Relaxed structures from a DFT study of the etch step *InCl2 + HCl(g) → *InCl2-Cl + H (on 1 O) (HCl splitting its H-Cl bond; once the site has reacted with 2 HCl) on bare bixbyite In2O3(111)

They can include metastable forms, forms that only their symmetry keeps from distorting, and reference structures, such as a clean host or a free molecule. Many lattices were held, and may come from another functional. Learned potentials proposed many of the starting structures, and made any amorphous part.

A slab (2 Cl, 2 H, 48 In and 72 O atoms), relaxed in r2SCAN+rVV10 with the first 40 atoms held:
124
Lattice="14.3236 0 0 -7.1618 12.4046 0 0 0 25" pbc="T T F"
O -0.072 6.263 6
O 1.769 9.211 6
O -1.705 9.331 6
O 3.417 6.011 6.369
O -3.668 6.436 6.37
O 0.243 12.359 6.369
O 10.505 0.03 6.508
O 8.788 2.981 6.468
O 1.933 3.287 6.508
O 5.347 3.3 6.468
O 7.343 6.12 6.468
O 9.039 9.083 6.508
In -0.003 8.268 6.784
In 6.966 1.944 6.857
In 9.152 5.06 6.857
In 5.36 5.396 6.857
In -1.804 5.543 6.966
In 3.259 8.071 6.965
In -1.463 11.191 6.966
In 10.611 2.016 7.104
In 3.6 2.203 7.105
In 1.517 5.307 7.093
In 7.267 8.181 7.105
In -3.327 8.433 7.094
In 1.802 11.065 7.093
In 0.326 2.225 7.333
In -5.4 11.005 7.333
In 5.066 11.575 7.333
O 1.904 0.682 7.372
O 12.775 1.308 7.37
O 6.798 10.41 7.373
O 5.116 0.781 7.595
O 11.085 4.04 7.595
O 5.277 7.579 7.595
O -0.346 4.232 7.854
O 3.665 9.989 7.854
O -3.326 10.585 7.854
O 1.596 7.308 8.069
O -1.633 7.364 8.07
O 0.03 10.133 8.069
O 7.229 2.197 8.964
O 5.468 5.049 8.957
O 8.81 5.135 8.975
O 10.516 1.807 9.241
O 3.463 2.385 9.233
O 7.486 8.206 9.249
O 1.932 4.887 9.378
O -3.936 8.275 9.364
O 1.972 11.647 9.386
O 0.328 1.999 9.467
O -5.612 11.139 9.485
O 5.285 11.686 9.46
In 12.594 1.379 9.737
In 2.056 0.827 9.829
In 5.349 1.289 9.759
In 10.516 3.958 9.795
In 5.606 7.11 9.751
In 6.845 10.226 9.836
In 7.166 4.112 10.006
In 0.012 4.157 9.981
In -3.591 10.323 9.972
In 3.57 10.381 10.022
In 1.756 6.954 10.139
In -2.06 7.422 10.118
In 0.294 10.438 10.148
In 8.704 1.13 10.246
In 3.793 4.287 10.187
In 8.966 6.959 10.208
O -0.298 6.297 10.51
O -1.613 9.505 10.461
O -1.904 3.378 10.59
O 1.933 9.02 10.562
O 5.18 9.032 10.563
O -3.262 12.367 10.594
O 6.788 0.059 10.71
O 10.857 5.858 10.738
O 3.809 6.449 10.72
O 5.483 3.125 10.982
O 8.862 3.19 11.05
O 7.1 6.063 11.011
O 12.923 0.849 11.772
O 1.642 0.911 11.888
O 7.073 10.551 11.943
H 12.026 1.039 12.147
O 0.367 4.059 12.122
O -3.883 10.08 12.097
O 3.617 10.738 12.19
O 8.925 0.609 12.373
O 3.233 4.225 12.367
O 9.195 7.456 12.385
O 0.28 10.252 12.432
O 1.547 6.996 12.642
O -1.939 7.568 12.607
In -1.794 9.644 12.612
In -0.317 6.089 12.658
In 2.08 9.169 12.773
In 5.353 9.5 12.765
In 6.964 0.064 12.881
In -1.445 3.028 12.865
In 10.72 6.035 12.873
In 3.702 6.24 12.858
In -3.836 12.231 12.872
In 1.82 2.736 13.014
In 8.617 9.453 13.013
In 0.074 0.014 13.145
O 11.056 2.024 13.081
In 5.152 3.207 13.101
In 7.367 6.274 13.123
In 8.969 2.772 13.197
O 6.902 2.139 13.423
O 3.863 8.198 13.425
O 9.003 4.907 13.51
O -1.912 4.992 13.505
O 5.532 5.281 13.508
O -1.936 11.535 13.508
O 3.645 1.822 13.621
O 6.921 8.297 13.613
In 3.346 12.362 13.626
O 0.07 1.991 13.97
O -5.477 11.325 13.991
O 5.388 11.533 14.147
Cl 2.155 10.503 14.994
H 5.508 11.413 15.1
Cl 9.373 1.453 15.447

A slab (3 Cl, 3 H, 48 In and 72 O atoms), relaxed in r2SCAN+rVV10 with the first 40 atoms held:
126
Lattice="14.3236 0 0 -7.1618 12.4046 0 0 0 25" pbc="T T F"
O -0.072 6.263 6
O 1.769 9.211 6
O -1.705 9.331 6
O 3.417 6.011 6.369
O -3.668 6.436 6.37
O 0.243 12.359 6.369
O 10.505 0.03 6.508
O 8.788 2.981 6.468
O 1.933 3.287 6.508
O 5.347 3.3 6.468
O 7.343 6.12 6.468
O 9.039 9.083 6.508
In -0.003 8.268 6.784
In 6.966 1.944 6.857
In 9.152 5.06 6.857
In 5.36 5.396 6.857
In -1.804 5.543 6.966
In 3.259 8.071 6.965
In -1.463 11.191 6.966
In 10.611 2.016 7.104
In 3.6 2.203 7.105
In 1.517 5.307 7.093
In 7.267 8.181 7.105
In -3.327 8.433 7.094
In 1.802 11.065 7.093
In 0.326 2.225 7.333
In -5.4 11.005 7.333
In 5.066 11.575 7.333
O 1.904 0.682 7.372
O 12.775 1.308 7.37
O 6.798 10.41 7.373
O 5.116 0.781 7.595
O 11.085 4.04 7.595
O 5.277 7.579 7.595
O -0.346 4.232 7.854
O 3.665 9.989 7.854
O -3.326 10.585 7.854
O 1.596 7.308 8.069
O -1.633 7.364 8.07
O 0.03 10.133 8.069
O 7.228 2.203 8.966
O 5.462 5.047 8.953
O 8.81 5.138 8.972
O 10.512 1.821 9.243
O 3.448 2.386 9.228
O 7.501 8.186 9.231
O 1.913 4.884 9.382
O -3.928 8.283 9.361
O 1.985 11.657 9.378
O 0.296 1.989 9.485
O -5.604 11.136 9.477
O 5.308 11.679 9.473
In 5.607 7.092 9.747
In 2.05 0.825 9.82
In 5.355 1.293 9.77
In 12.563 1.385 9.773
In 10.505 3.963 9.814
In 6.871 10.185 9.804
In 7.164 4.115 10.017
In -0.008 4.156 9.997
In -3.579 10.333 9.969
In 3.564 10.327 9.977
In 1.741 6.957 10.143
In -2.056 7.44 10.121
In 0.302 10.458 10.142
In 3.779 4.293 10.18
In 8.978 6.956 10.199
In 8.701 1.149 10.257
O -0.307 6.295 10.512
O 5.203 9.007 10.546
O -1.6 9.524 10.456
O 1.92 9.02 10.561
O -3.262 12.382 10.589
O 6.806 0.063 10.726
O -1.917 3.329 10.667
O 10.876 5.855 10.737
O 3.794 6.458 10.719
O 5.46 3.14 10.967
O 7.097 6.07 11.004
O 8.858 3.222 11.068
H 5.481 12.048 11.433
O 12.658 0.537 11.819
O 1.619 0.897 11.875
O 7.078 10.555 11.907
O 0.325 4.081 12.141
O -3.865 10.108 12.089
O 3.677 10.71 12.088
O 9.203 7.502 12.335
O 8.996 0.678 12.357
O 3.2 4.236 12.35
O 0.3 10.26 12.439
O 1.539 7.033 12.648
O -1.941 7.602 12.582
In -1.783 9.673 12.609
In -0.321 6.123 12.669
In 2.107 9.24 12.782
In 5.375 9.461 12.77
In 7.052 0.053 12.912
In -1.526 3.084 12.931
In 10.709 6.081 12.876
In 3.662 6.257 12.859
In -3.81 12.248 12.868
In 1.784 2.742 12.968
In 8.634 9.468 12.991
In 5.121 3.214 13.088
In 7.345 6.291 13.114
In -7.062 12.399 13.184
In 10.833 0.112 13.263
O 6.864 2.131 13.33
O 10.988 2.21 13.317
In 8.915 2.847 13.267
O 8.98 4.994 13.491
O -1.919 5.063 13.539
O 5.496 5.299 13.483
O 3.837 8.225 13.455
O -1.901 11.562 13.496
O 3.601 1.84 13.61
O 6.941 8.302 13.612
O 0.006 1.978 13.88
O -5.445 11.321 13.989
O 5.477 11.394 14.081
Cl 2.232 10.989 14.822
H 5.422 11.391 15.049
Cl 8.903 2.191 15.693
H 10.661 1.601 16.085
Cl 11.916 1.128 16.314

A slab (3 Cl, 3 H, 48 In and 72 O atoms), relaxed in r2SCAN+rVV10 with the first 40 atoms held:
126
Lattice="14.3236 0 0 -7.1618 12.4046 0 0 0 25" pbc="T T F"
O -0.072 6.263 6
O 1.769 9.211 6
O -1.705 9.331 6
O 3.417 6.011 6.369
O -3.668 6.436 6.37
O 0.243 12.359 6.369
O 10.505 0.03 6.508
O 8.788 2.981 6.468
O 1.933 3.287 6.508
O 5.347 3.3 6.468
O 7.343 6.12 6.468
O 9.039 9.083 6.508
In -0.003 8.268 6.784
In 6.966 1.944 6.857
In 9.152 5.06 6.857
In 5.36 5.396 6.857
In -1.804 5.543 6.966
In 3.259 8.071 6.965
In -1.463 11.191 6.966
In 10.611 2.016 7.104
In 3.6 2.203 7.105
In 1.517 5.307 7.093
In 7.267 8.181 7.105
In -3.327 8.433 7.094
In 1.802 11.065 7.093
In 0.326 2.225 7.333
In -5.4 11.005 7.333
In 5.066 11.575 7.333
O 1.904 0.682 7.372
O 12.775 1.308 7.37
O 6.798 10.41 7.373
O 5.116 0.781 7.595
O 11.085 4.04 7.595
O 5.277 7.579 7.595
O -0.346 4.232 7.854
O 3.665 9.989 7.854
O -3.326 10.585 7.854
O 1.596 7.308 8.069
O -1.633 7.364 8.07
O 0.03 10.133 8.069
O 5.463 5.044 8.945
O 7.244 2.191 8.971
O 8.806 5.123 8.975
O 3.448 2.381 9.225
O 7.492 8.188 9.229
O 10.518 1.824 9.255
O -3.934 8.277 9.345
O 1.918 4.88 9.365
O 1.997 11.661 9.403
O 0.282 1.985 9.492
O -5.601 11.141 9.468
O 5.297 11.681 9.486
In 5.603 7.091 9.742
In 2.058 0.823 9.814
In 5.375 1.288 9.78
In 12.562 1.358 9.805
In 10.498 3.959 9.807
In 6.867 10.191 9.8
In 7.158 4.107 10.008
In 0 4.155 9.982
In -3.586 10.331 9.964
In 3.564 10.332 10.002
In 1.748 6.95 10.138
In -2.06 7.44 10.114
In 0.302 10.45 10.137
In 3.78 4.286 10.167
In 8.972 6.958 10.193
In 8.727 1.137 10.311
O -1.611 9.523 10.432
O -0.307 6.286 10.496
O 5.188 9.009 10.542
O 1.936 9.011 10.555
O -3.247 12.383 10.59
O 12.399 3.31 10.697
O 10.884 5.843 10.716
O 3.797 6.443 10.711
O 6.849 0.076 10.752
O 5.457 3.141 10.958
O 7.092 6.065 10.991
O 8.855 3.193 11.089
H 5.117 12.104 11.609
O 12.505 0.595 11.925
O 1.6 0.882 11.859
O 7.098 10.533 11.873
O 0.356 4.09 12.115
O -3.863 10.112 12.076
O 3.665 10.732 12.153
O 3.192 4.214 12.339
O 9.222 7.523 12.297
O 0.286 10.243 12.366
O 9.064 0.715 12.51
O 1.543 7.017 12.626
O -1.94 7.598 12.554
In -1.792 9.668 12.59
In -0.318 6.133 12.653
In 2.095 9.2 12.777
In 5.387 9.423 12.758
In -1.475 3.105 12.857
In 10.714 6.091 12.853
In 3.67 6.23 12.852
In -3.811 12.233 12.873
In -0.084 12.397 12.935
In 1.776 2.716 12.958
In 8.636 9.465 12.982
In 5.082 3.192 13.081
In 7.333 6.293 13.104
In -7.095 12.364 13.143
O 6.781 2.056 13.272
In 8.745 2.897 13.281
O 8.973 5.033 13.412
O 3.846 8.19 13.431
O 10.96 2.432 13.529
O -1.906 5.064 13.511
O 5.498 5.267 13.467
O -1.901 11.536 13.504
O 3.57 1.821 13.622
O 6.957 8.28 13.606
In 3.598 12.398 13.578
O -0.027 1.958 13.837
O -5.449 11.322 13.969
O 5.606 11.192 14.057
H 10.977 2.511 14.506
Cl 1.921 10.697 14.857
H 5.57 11.217 15.027
Cl 8.704 2.704 15.692
Cl 11.428 0.616 15.846

A slab (3 Cl, 3 H, 48 In and 72 O atoms), relaxed in r2SCAN+rVV10 with the first 40 atoms held:
126
Lattice="14.3236 0 0 -7.1618 12.4046 0 0 0 25" pbc="T T F"
O -0.072 6.263 6
O 1.769 9.211 6
O -1.705 9.331 6
O 3.417 6.011 6.369
O -3.668 6.436 6.37
O 0.243 12.359 6.369
O 10.505 0.03 6.508
O 8.788 2.981 6.468
O 1.933 3.287 6.508
O 5.347 3.3 6.468
O 7.343 6.12 6.468
O 9.039 9.083 6.508
In -0.003 8.268 6.784
In 6.966 1.944 6.857
In 9.152 5.06 6.857
In 5.36 5.396 6.857
In -1.804 5.543 6.966
In 3.259 8.071 6.965
In -1.463 11.191 6.966
In 10.611 2.016 7.104
In 3.6 2.203 7.105
In 1.517 5.307 7.093
In 7.267 8.181 7.105
In -3.327 8.433 7.094
In 1.802 11.065 7.093
In 0.326 2.225 7.333
In -5.4 11.005 7.333
In 5.066 11.575 7.333
O 1.904 0.682 7.372
O 12.775 1.308 7.37
O 6.798 10.41 7.373
O 5.116 0.781 7.595
O 11.085 4.04 7.595
O 5.277 7.579 7.595
O -0.346 4.232 7.854
O 3.665 9.989 7.854
O -3.326 10.585 7.854
O 1.596 7.308 8.069
O -1.633 7.364 8.07
O 0.03 10.133 8.069
O 7.229 2.202 8.967
O 5.46 5.048 8.953
O 8.809 5.138 8.971
O 10.513 1.82 9.243
O 3.449 2.386 9.228
O 7.499 8.186 9.23
O 1.913 4.884 9.382
O -3.929 8.283 9.359
O 1.986 11.657 9.379
O 0.295 1.989 9.486
O -5.604 11.137 9.476
O 5.307 11.68 9.475
In 5.606 7.092 9.748
In 2.051 0.826 9.818
In 5.357 1.294 9.771
In 12.563 1.383 9.777
In 10.505 3.962 9.811
In 6.87 10.185 9.804
In 7.162 4.116 10.015
In -0.007 4.156 9.997
In -3.58 10.332 9.969
In 3.564 10.33 9.98
In 1.742 6.957 10.143
In -2.056 7.44 10.12
In 0.302 10.457 10.142
In 3.778 4.292 10.181
In 8.976 6.956 10.198
In 8.704 1.147 10.262
O -0.306 6.294 10.511
O 5.2 9.008 10.546
O -1.601 9.525 10.453
O 1.922 9.02 10.561
O -3.26 12.382 10.59
O 6.809 0.064 10.727
O -1.917 3.328 10.668
O 10.878 5.855 10.733
O 3.794 6.458 10.72
O 5.459 3.14 10.968
O 7.096 6.069 11.004
O 8.856 3.221 11.063
H 5.443 12.046 11.445
O 12.65 0.536 11.828
O 1.62 0.899 11.873
O 7.083 10.55 11.902
O 0.324 4.08 12.142
O -3.862 10.109 12.088
O 3.677 10.718 12.096
O 9.205 7.504 12.329
O 9 0.679 12.37
O 3.199 4.235 12.352
O 0.299 10.258 12.433
O 1.54 7.034 12.649
O -1.939 7.602 12.578
In -1.782 9.673 12.606
In -0.318 6.123 12.668
In 2.108 9.244 12.781
In 5.377 9.459 12.769
In 7.055 0.05 12.912
In -1.533 3.085 12.931
In 10.713 6.087 12.87
In 3.663 6.257 12.86
In -3.808 12.248 12.866
In 1.781 2.741 12.969
In 8.636 9.465 12.989
In 5.118 3.213 13.089
In 7.346 6.289 13.115
In -7.061 12.395 13.173
In 10.838 0.118 13.299
O 6.862 2.128 13.327
O 10.975 2.223 13.312
In 8.909 2.855 13.256
O 8.983 5 13.48
O -1.918 5.067 13.538
O 5.496 5.297 13.484
O 3.837 8.226 13.456
O -1.9 11.561 13.496
O 3.598 1.84 13.614
O 6.944 8.298 13.612
O -0.003 1.972 13.875
O -5.442 11.32 13.984
O 5.489 11.369 14.079
Cl 2.196 10.991 14.823
H 5.437 11.344 15.045
Cl 8.851 2.32 15.722
H 10.508 1.642 16.039
Cl 11.755 1.066 16.212

A slab (3 Cl, 3 H, 48 In and 72 O atoms), relaxed in r2SCAN+rVV10 with the first 40 atoms held:
126
Lattice="14.3236 0 0 -7.1618 12.4046 0 0 0 25" pbc="T T F"
O -0.072 6.263 6
O 1.769 9.211 6
O -1.705 9.331 6
O 3.417 6.011 6.369
O -3.668 6.436 6.37
O 0.243 12.359 6.369
O 10.505 0.03 6.508
O 8.788 2.981 6.468
O 1.933 3.287 6.508
O 5.347 3.3 6.468
O 7.343 6.12 6.468
O 9.039 9.083 6.508
In -0.003 8.268 6.784
In 6.966 1.944 6.857
In 9.152 5.06 6.857
In 5.36 5.396 6.857
In -1.804 5.543 6.966
In 3.259 8.071 6.965
In -1.463 11.191 6.966
In 10.611 2.016 7.104
In 3.6 2.203 7.105
In 1.517 5.307 7.093
In 7.267 8.181 7.105
In -3.327 8.433 7.094
In 1.802 11.065 7.093
In 0.326 2.225 7.333
In -5.4 11.005 7.333
In 5.066 11.575 7.333
O 1.904 0.682 7.372
O 12.775 1.308 7.37
O 6.798 10.41 7.373
O 5.116 0.781 7.595
O 11.085 4.04 7.595
O 5.277 7.579 7.595
O -0.346 4.232 7.854
O 3.665 9.989 7.854
O -3.326 10.585 7.854
O 1.596 7.308 8.069
O -1.633 7.364 8.07
O 0.03 10.133 8.069
O 7.227 2.203 8.966
O 5.46 5.048 8.953
O 8.809 5.138 8.971
O 10.512 1.82 9.243
O 3.447 2.386 9.228
O 7.5 8.187 9.231
O 1.912 4.884 9.382
O -3.929 8.284 9.36
O 1.986 11.657 9.377
O 0.295 1.988 9.486
O -5.604 11.137 9.477
O 5.307 11.68 9.474
In 5.606 7.092 9.748
In 2.05 0.826 9.821
In 5.356 1.293 9.771
In 12.562 1.384 9.774
In 10.505 3.963 9.812
In 6.87 10.185 9.804
In 7.162 4.116 10.016
In -0.008 4.155 9.997
In -3.579 10.333 9.969
In 3.563 10.327 9.978
In 1.741 6.956 10.142
In -2.057 7.441 10.121
In 0.301 10.457 10.141
In 3.778 4.292 10.18
In 8.976 6.957 10.199
In 8.701 1.148 10.256
O -0.308 6.293 10.511
O 5.201 9.008 10.546
O -1.601 9.525 10.455
O 1.92 9.02 10.56
O -3.261 12.382 10.591
O 6.807 0.062 10.725
O -1.918 3.328 10.668
O 10.876 5.856 10.734
O 3.793 6.458 10.719
O 5.458 3.14 10.966
O 7.097 6.07 11.004
O 8.857 3.222 11.063
H 5.469 12.047 11.437
O 12.653 0.536 11.823
O 1.618 0.896 11.877
O 7.079 10.554 11.906
O 0.324 4.078 12.141
O -3.865 10.109 12.089
O 3.674 10.711 12.091
O 9.203 7.503 12.333
O 8.997 0.68 12.359
O 3.198 4.235 12.351
O 0.298 10.258 12.435
O 1.539 7.033 12.646
O -1.941 7.602 12.579
In -1.784 9.673 12.608
In -0.321 6.122 12.667
In 2.106 9.241 12.78
In 5.374 9.459 12.77
In 7.054 0.049 12.911
In -1.53 3.082 12.932
In 10.71 6.083 12.873
In 3.661 6.257 12.858
In -3.809 12.247 12.87
In 1.781 2.74 12.97
In 8.634 9.466 12.99
In 5.118 3.212 13.087
In 7.345 6.289 13.117
In -7.062 12.395 13.182
In 10.836 0.115 13.272
O 6.86 2.127 13.322
O 10.98 2.215 13.314
In 8.909 2.85 13.257
O 8.982 4.997 13.482
O -1.919 5.064 13.534
O 5.495 5.297 13.478
O 3.834 8.226 13.458
O -1.9 11.56 13.501
O 3.598 1.839 13.613
O 6.94 8.299 13.612
O 0 1.973 13.88
O -5.443 11.318 13.989
O 5.48 11.38 14.08
Cl 2.206 11.005 14.819
H 5.424 11.362 15.047
Cl 8.86 2.296 15.707
H 10.563 1.636 16.057
Cl 11.809 1.102 16.261

A slab (2 Cl, 2 H, 48 In and 72 O atoms), relaxed in r2SCAN+rVV10 with the first 40 atoms held:
124
Lattice="14.3236 0 0 -7.1618 12.4046 0 0 0 25" pbc="T T F"
O -0.072 6.263 6
O 1.769 9.211 6
O -1.705 9.331 6
O 3.417 6.011 6.369
O -3.668 6.436 6.37
O 0.243 12.359 6.369
O 10.505 0.03 6.508
O 8.788 2.981 6.468
O 1.933 3.287 6.508
O 5.347 3.3 6.468
O 7.343 6.12 6.468
O 9.039 9.083 6.508
In -0.003 8.268 6.784
In 6.966 1.944 6.857
In 9.152 5.06 6.857
In 5.36 5.396 6.857
In -1.804 5.543 6.966
In 3.259 8.071 6.965
In -1.463 11.191 6.966
In 10.611 2.016 7.104
In 3.6 2.203 7.105
In 1.517 5.307 7.093
In 7.267 8.181 7.105
In -3.327 8.433 7.094
In 1.802 11.065 7.093
In 0.326 2.225 7.333
In -5.4 11.005 7.333
In 5.066 11.575 7.333
O 1.904 0.682 7.372
O 12.775 1.308 7.37
O 6.798 10.41 7.373
O 5.116 0.781 7.595
O 11.085 4.04 7.595
O 5.277 7.579 7.595
O -0.346 4.232 7.854
O 3.665 9.989 7.854
O -3.326 10.585 7.854
O 1.596 7.308 8.069
O -1.633 7.364 8.07
O 0.03 10.133 8.069
O 7.226 2.204 8.96
O 5.468 5.046 8.954
O 8.812 5.142 8.972
O 10.517 1.818 9.244
O 3.455 2.386 9.229
O 7.498 8.191 9.237
O 1.926 4.887 9.374
O -3.932 8.279 9.366
O 1.979 11.654 9.37
O 0.306 1.989 9.483
O -5.609 11.136 9.481
O 5.299 11.68 9.47
In 5.608 7.099 9.748
In 2.051 0.826 9.82
In 5.351 1.291 9.765
In 12.571 1.379 9.786
In 10.509 3.959 9.809
In 6.862 10.194 9.811
In 7.164 4.118 10.009
In 0.01 4.164 9.982
In -3.586 10.33 9.971
In 3.562 10.346 9.994
In 1.753 6.961 10.141
In -2.057 7.438 10.123
In 0.298 10.458 10.145
In 8.702 1.144 10.239
In 3.788 4.288 10.18
In 8.975 6.955 10.205
O -1.609 9.526 10.448
O -0.299 6.302 10.506
O 5.195 9.018 10.548
O -1.894 3.35 10.623
O 1.932 9.025 10.568
O -3.267 12.378 10.591
O 6.795 0.072 10.719
O 10.872 5.85 10.744
O 3.803 6.45 10.71
O 5.473 3.129 10.979
O 7.098 6.07 11.012
O 8.847 3.22 11.051
H 5.368 12.052 11.493
O 12.693 0.548 11.821
O 1.626 0.91 11.879
O 7.074 10.548 11.925
O 0.347 4.088 12.126
O -3.872 10.102 12.096
O 3.691 10.756 12.126
O 8.974 0.645 12.327
O 3.217 4.229 12.351
O 9.2 7.479 12.36
O 0.291 10.272 12.413
O 1.554 7.024 12.639
O -1.94 7.604 12.573
In -1.78 9.677 12.601
In -0.311 6.134 12.661
In 3.688 6.242 12.849
In 2.105 9.216 12.786
In 5.37 9.477 12.767
In 7.036 0.061 12.902
In -1.501 3.099 12.869
In 10.716 6.063 12.881
In -3.819 12.248 12.868
In 1.793 2.746 12.977
In 8.632 9.463 13.005
O 11.002 2.253 13.118
In 5.139 3.206 13.096
In 7.354 6.288 13.124
In 0.085 0.009 13.159
In 8.938 2.828 13.226
In 10.732 0.144 13.392
O 6.894 2.143 13.41
O 3.873 8.199 13.412
O 8.985 4.963 13.528
O -1.898 5.068 13.539
O 5.517 5.283 13.497
O -1.91 11.568 13.494
O 3.611 1.84 13.621
O 6.941 8.308 13.626
O 0 1.993 13.884
O -5.462 11.333 13.986
O 5.425 11.51 14.152
Cl 2.215 10.598 14.887
H 5.451 11.377 15.109
Cl 9.374 1.435 15.388
